Simulation summary

| Formula | Symmetry | Case | Theory | Result |
|---|---|---|---|---|
| monoclinic ordered AuTe0.5S0.5 | Cm, no. 8 | - | perturbation theory (r²SCAN) | electronic dielectric constant supplied to AMSET 12.3 |
| orthorhombic ZnGeAsP | I2_12_12_1, no. 24 | - | an optimally tuned hybrid (PBE-based) | tuned amount of Fock exchange in the short range 24.9 %; spread of the Wannier function used for tuning 3.41 Å² |
| tetragonal Pr2Pd4P3 | I-4m2, no. 119 | - | linear response in r²SCAN | λep 0.21 |
| CsMgSbTe3 | Cmc21 | - | r²SCAN+rVV10 | net magnetic moment μ 0.0 μB per atom |
| trigonal K2Al2Sb2O7 | P-3m1, no. 164 | - | r²SCAN0 | calculated band-gap energy 5.5 eV |
| Ba2Bi3 | Immm | - | r2SCAN | crystal density 7.61 g/cm³; formation energy with respect to competing phases -10 meV atom⁻¹; atomisation energy per atom 3.11 eV per atom; DOS at the Fermi level 0.46 per eV per atom |
| rhombohedral Sc4BSe3 | R-3m, no. 166 | - | r2SCAN | formation energy from the elements -1.5 eV per atom |
| kesterite Ag2ZnSnTe4 | - | - | r²SCAN with the gap of HSE06, with independent particles | largest principal refractive index in the long-wavelength limit 3.19; effective single-oscillator energy 2.5 eV |
| trigonal Sc3GeS2 | P-3m1, no. 164 | - | r2SCAN | formation energy from the elements -1.7 eV per atom |
| Hf2Zr2O | P4/mmm | - | Eliashberg theory (on r²SCAN's linear response, with PBEsol's spin-orbit correction) | λ × mean-squared phonon energy from r2SCAN (SOC correction included, if any) 156 meV²; α²F-weighted log-average phonon energy from r2SCAN, including any correction for SOC 15.4 meV |
| monoclinic Sn2Te5 | C2/m, no. 12 | - | r²SCAN+rVV10 | formation energy from the elements -0.1 eV per atom |
| L21 ScNi2Al | - | (110)-oriented surface, NM calculation | r2SCAN | workfunction 3.9 eV |